First-principles data

Task: estimate the DFT (LDA) result for Sn2Ge3Si7 (space group Cm) (-1.5% uniaxial strain along [001]).
Answer: density of states within about 0.4 eV of the Fermi level 0.159 states/eV per atom